L12 scandium trialuminide / r2SCAN + Boltzmann transport (remark: this method missed its lab check) / electron-phonon resistivity ρ_e-ph at T = 295 K: 6.12 μΩ cm / electron-phonon resistivity ρ_e-ph at T = 373 K: 8.16 μΩ cm / electron-phonon resistivity ρ_e-ph at T = 673 K: 15.8 μΩ cm
ZrIr in Cmcm / RPBE + Boltzmann transport (remark: the same calculation in r2SCAN missed its lab check) / electrical resistivity due to phonon scattering at 295 K, current along a: 8.06 μΩ cm / electrical resistivity due to phonon scattering at 295 K, current along b: 43.4 μΩ cm / electrical resistivity due to phonon scattering at 295 K, current along c: 15.8 μΩ cm / ρ_ph,avg at 295 K (average over directions): 14.3 μΩ cm
MoB in I41/amd / r2SCAN + Boltzmann transport with electron-phonon scattering (remark: this method missed its lab check) / electrical resistivity due to phonon scattering at 295 K, current along a: 12.0 μΩ cm / electrical resistivity due to phonon scattering at 295 K, current along c: 16.3 μΩ cm / phonon-limited ρ (295 K, from direction-averaged σ): 13.1 μΩ cm / electron mean free path at 295 K, ρλ/ρ_ph: 7.97 nm
YAu2 in I4/mmm / PBEsol + Boltzmann transport with electron-phonon scattering (remark: the same calculation in r2SCAN missed its lab check) / electrical resistivity due to phonon scattering at 295 K, current along a: 10.9 μΩ cm / electrical resistivity due to phonon scattering at 295 K, current along c: 8.86 μΩ cm / phonon-limited ρ (295 K, from direction-averaged σ): 10.1 μΩ cm / electron mean free path at 295 K, ρλ/ρ_ph: 15.3 nm
PdAl in P213 / RPBE + Boltzmann transport (remark: the same calculation in r2SCAN missed its lab check) / electron-phonon resistivity ρ_e-ph at T = 295 K: 13.8 μΩ cm / electron-phonon resistivity ρ_e-ph at T = 373 K: 17.9 μΩ cm / electron-phonon resistivity ρ_e-ph at T = 673 K: 32.6 μΩ cm
LiAg2Ge in Fm-3m / PBEsol + Boltzmann transport with electron-phonon scattering (remark: the same calculation in r2SCAN missed its lab check) / electron-phonon resistivity ρ_e-ph at T = 295 K: 11.4 μΩ cm / electron mean free path at 295 K, ρλ/ρ_ph: 10.2 nm
B2 rhodium aluminide in Pm-3m / PBEsol + Boltzmann transport with electron-phonon scattering (remark: the same calculation in r2SCAN missed its lab check) / electron-phonon resistivity ρ_e-ph at T = 295 K: 4.24 μΩ cm / electron mean free path at 295 K, ρλ/ρ_ph: 39.9 nm
tetragonal titanium hydride / r2SCAN + Boltzmann transport with electron-phonon scattering (remark: this method missed its lab check) / electrical resistivity due to phonon scattering at 295 K, current along a: 24.2 μΩ cm / electrical resistivity due to phonon scattering at 295 K, current along c: 22.9 μΩ cm / phonon-limited ρ (295 K, from direction-averaged σ): 23.7 μΩ cm / electron mean free path at 295 K, ρλ/ρ_ph: 6.50 nm
L12 ScRh3 / PBEsol + Boltzmann transport with electron-phonon scattering (remark: the same calculation in r2SCAN missed its lab check) / electron-phonon resistivity ρ_e-ph at T = 295 K: 13.8 μΩ cm / electron mean free path at 295 K, ρλ/ρ_ph: 5.13 nm
AlB2-type ScB2 in P6/mmm / RPBE + Boltzmann transport (remark: the same calculation in r2SCAN missed its lab check) / electrical resistivity due to phonon scattering at 295 K, current along a: 8.12 μΩ cm / electrical resistivity due to phonon scattering at 295 K, current along c: 9.14 μΩ cm / ρ_ph,avg at 295 K (average over directions): 8.43 μΩ cm
half-Heusler MgPdSb in F-43m / r2SCAN + Boltzmann transport (remark: this method missed its lab check) / electron-phonon resistivity ρ_e-ph at T = 295 K: 10.3 μΩ cm / electron-phonon resistivity ρ_e-ph at T = 373 K: 13.1 μΩ cm / electron-phonon resistivity ρ_e-ph at T = 673 K: 24.0 μΩ cm
CsCl-type RhBe / r2SCAN + Boltzmann transport with electron-phonon scattering (remark: this method missed its lab check) / electron-phonon resistivity ρ_e-ph at T = 295 K: 6.00 μΩ cm / electron mean free path at 295 K, ρλ/ρ_ph: 9.13 nm
Li2RhGa in F-43m / r2SCAN + Boltzmann transport (remark: this method missed its lab check) / electron-phonon resistivity ρ_e-ph at T = 295 K: 8.14 μΩ cm / electron-phonon resistivity ρ_e-ph at T = 373 K: 10.6 μΩ cm / electron-phonon resistivity ρ_e-ph at T = 673 K: 19.8 μΩ cm
Li2PtIn in F-43m / r2SCAN + Boltzmann transport with electron-phonon scattering (remark: this method missed its lab check) / electron-phonon resistivity ρ_e-ph at T = 295 K: 8.82 μΩ cm / electron mean free path at 295 K, ρλ/ρ_ph: 10.7 nm
Li2CuSn in F-43m / PBEsol + Boltzmann transport with electron-phonon scattering (remark: the same calculation in r2SCAN missed its lab check) / electron-phonon resistivity ρ_e-ph at T = 295 K: 6.93 μΩ cm / electron mean free path at 295 K, ρλ/ρ_ph: 15.8 nm
bcc lithium / r2SCAN + Boltzmann transport with electron-phonon scattering / electron-phonon resistivity ρ_e-ph at T = 295 K: 9.86 μΩ cm / electron mean free path at 295 K, ρλ/ρ_ph: 9.81 nm
HfCuGe2 in P4/nmm / r2SCAN + Boltzmann transport with electron-phonon scattering (remark: this method missed its lab check) / electrical resistivity due to phonon scattering at 295 K, current along a: 17.7 μΩ cm / electrical resistivity due to phonon scattering at 295 K, current along c: 36.0 μΩ cm / phonon-limited ρ (295 K, from direction-averaged σ): 21.3 μΩ cm / electron mean free path at 295 K, ρλ/ρ_ph: 6.35 nm
Ti2InC MAX phase / r2SCAN + Boltzmann transport (remark: this method missed its lab check) / electrical resistivity due to phonon scattering at 295 K, current along a: 8.54 μΩ cm / electrical resistivity due to phonon scattering at 295 K, current along c: 41.9 μΩ cm / ρ_ph,avg at 295 K (average over directions): 11.6 μΩ cm
hexagonal close-packed strontium / RPBE + Boltzmann transport with electron-phonon scattering (remark: may not be converged) / electrical resistivity due to phonon scattering at 295 K, current along a: 12.9 μΩ cm / electrical resistivity due to phonon scattering at 295 K, current along c: 11.6 μΩ cm / phonon-limited ρ (295 K, from direction-averaged σ): 12.5 μΩ cm / electron mean free path at 295 K, ρλ/ρ_ph: 25.2 nm
CrB-type HfAl in Cmcm, axes a < c < b / PBEsol + Boltzmann transport with electron-phonon scattering (remark: the same calculation in r2SCAN missed its lab check) / electrical resistivity due to phonon scattering at 295 K, current along a: 16.4 μΩ cm / electrical resistivity due to phonon scattering at 295 K, current along b: 48.7 μΩ cm / electrical resistivity due to phonon scattering at 295 K, current along c: 39.0 μΩ cm / phonon-limited ρ (295 K, from direction-averaged σ): 28.0 μΩ cm / electron mean free path at 295 K, ρλ/ρ_ph: 4.58 nm
orthorhombic palladium monogermanide, lattice parameters b < a < c / r2SCAN + Boltzmann transport with electron-phonon scattering (remark: this method missed its lab check) / electrical resistivity due to phonon scattering at 295 K, current along a: 13.4 μΩ cm / electrical resistivity due to phonon scattering at 295 K, current along b: 14.1 μΩ cm / electrical resistivity due to phonon scattering at 295 K, current along c: 16.7 μΩ cm / phonon-limited ρ (295 K, from direction-averaged σ): 14.6 μΩ cm / electron mean free path at 295 K, ρλ/ρ_ph: 10.5 nm
anti-CdI2-type Ti2O in P-3m1 / RPBE + Boltzmann transport with electron-phonon scattering (remark: the same calculation in r2SCAN missed its lab check) / electrical resistivity due to phonon scattering at 295 K, current along a: 33.1 μΩ cm / electrical resistivity due to phonon scattering at 295 K, current along c: 14.1 μΩ cm / phonon-limited ρ (295 K, from direction-averaged σ): 22.8 μΩ cm / electron mean free path at 295 K, ρλ/ρ_ph: 7.07 nm
niobium monoxide in Pm-3m / r2SCAN + Boltzmann transport with electron-phonon scattering (remark: this method missed its lab check) / electron-phonon resistivity ρ_e-ph at T = 295 K: 18.1 μΩ cm / electron mean free path at 295 K, ρλ/ρ_ph: 6.17 nm
L10 PdZn in P4/mmm / RPBE + Boltzmann transport with electron-phonon scattering (remark: the same calculation in r2SCAN missed its lab check) / electrical resistivity due to phonon scattering at 295 K, current along a: 5.50 μΩ cm / electrical resistivity due to phonon scattering at 295 K, current along c: 2.79 μΩ cm / phonon-limited ρ (295 K, from direction-averaged σ): 4.16 μΩ cm / electron mean free path at 295 K, ρλ/ρ_ph: 27.7 nm